Computed values

Q: What does PBE+D3(BJ) give for monoclinic Sn3S4Se2 [C2/m] (C2/m-type order, 44% pairs of dissimilar atoms)?
A: The energy relative to the C2/m ordering with 39% unlike pairs is -3.450 meV atom⁻¹.